First-principles data

- hydroxyl-covered (-111) face of monoclinic-phase HfO2 with 2.3 singly coordinated and 2.3 bridging OH species per nm², reaction MoCl5 → MoCl4* + Cl*, 1.31 nm² supercell, gas pressure 10 Pa: transition-state theory on ωB97M-V//r2SCAN+rVV10 (remark: r2SCAN+rVV10 missed its lab check on sticking probabilities; a higher saddle may lie on the way; an unconfirmed saddle; from a constrained structure, not a true saddle; includes a rearrangement of the surface; other bonds change too; the product can fall back, so it assumes a further step that takes 1 s; the saddle covers only part of the step; the saddle may be that of another motion) log10 of the net rate per site in s⁻¹, ignoring competing reactions (150 °C) 4.2, log10 of the net rate per site in s⁻¹, ignoring competing reactions (250 °C) 4.1, log10 of the net rate per site in s⁻¹, ignoring competing reactions (350 °C) 4.1, log10 of the net rate per site in s⁻¹, ignoring competing reactions (450 °C) 3.9
- clean (100)-oriented TiN surface, reaction Ru(EtCp)2 → C14H17Ru* + H* (by C-H scission, on the surface's metal atoms; Ru(EtCp)2 = bis(ethylcyclopentadienyl)ruthenium) at a full inhibitor layer of (dimethylamino)dimethyl(octyl)silane (bound by SiMe2(nOct)(NMe2) → SiC12H28N* + ½ H2; 1.1 per nm²), less one molecule per cell,, 1.78 nm² supercell, gas pressure 10 Pa: transition-state theory on rev-vdW-DF2//r2SCAN+rVV10 (remark: not checked against measurements; assumes that the H is carried off; its electronic state is in doubt; with estimated vibrations) log10 of the net rate per site in s⁻¹, ignoring competing reactions (150 °C) -5.6, log10 of the net rate per site in s⁻¹, ignoring competing reactions (250 °C) -4.8, log10 of the net rate per site in s⁻¹, ignoring competing reactions (350 °C) -4.1
- clean tungsten (110) surface, reaction Hf(NMe2)4 → C8H23HfN4* + H* (by C-H scission; Hf(NMe2)4 = tetrakis(dimethylamido)hafnium) at a full inhibitor layer of tris(dimethylamino)(methyl)silane (bound by SiMe(NMe2)3 → SiC5H15N2* + C2H6N*; 1.3 per nm²), less one molecule per cell,, 1.48 nm² supercell, gas pressure 10 Pa: transition-state theory on optB88-vdW//r2SCAN+rVV10 (remark: not checked against measurements; with estimated vibrations) log10 of the net rate per site in s⁻¹, ignoring competing reactions (150 °C) 4.1, log10 of the net rate per site in s⁻¹, ignoring competing reactions (250 °C) 4.1, log10 of the net rate per site in s⁻¹, ignoring competing reactions (350 °C) 4.0
- clean ruthenium (10-10) surface, reaction MoCl5 → MoCl4* + Cl*, 0.92 nm² supercell, gas pressure 10 Pa: transition-state theory on optB88-vdW//r2SCAN+rVV10 (remark: r2SCAN+rVV10 missed its lab check on sticking probabilities; its electronic state is in doubt; r2SCAN+rVV10's magnetism here may be an artefact) log10 of the net rate per site in s⁻¹, ignoring competing reactions (150 °C) 4.2, log10 of the net rate per site in s⁻¹, ignoring competing reactions (250 °C) 4.1, log10 of the net rate per site in s⁻¹, ignoring competing reactions (350 °C) 4.0, log10 of the net rate per site in s⁻¹, ignoring competing reactions (450 °C) 3.9
- amorphous SiO2 with 4.1 OH per nm², reaction O-H* + Ru(acac)2(CO)2 → O-Ru(acac)(CO)2* + Hacac (Ru(acac)2(CO)2 = bis(acetylacetonato)dicarbonylruthenium) at a full inhibitor layer of bis(dimethylamino)dimethylsilane (bound by SiMe2(NMe2)2 + H* → SiC4H12N* + C2H7N; 2.1 per nm²), 1.45 nm² cell, gas at 10 Pa: transition-state theory on rev-vdW-DF2//r2SCAN+rVV10 (remark: not checked against measurements; from a constrained structure, not a true saddle; one patch of a glass that a learned potential made; the slab has a lower form; the top may be a constrained point on the way into the layer; with estimated vibrations) log10 of the net rate per site in s⁻¹, ignoring competing reactions (150 °C) -22.3, log10 of the net rate per site in s⁻¹, ignoring competing reactions (250 °C) -18.8, log10 of the net rate per site in s⁻¹, ignoring competing reactions (350 °C) -16.5